Calculated properties

| Crystal | Space group | System | Method | Remark | Result |
|---|---|---|---|---|---|
| beta1-NiZn | P4/mmm | (110) surface, 5.7 Å film | PET-OMat-S (machine-learned potential) | - | surface energy 1.59 J/m² |
| InGaSeTe | R3m, rhombohedral | two-dimensional structure, 3 monolayers | PBE+D3(BJ) | doubtful | ionization potential 4.73 eV |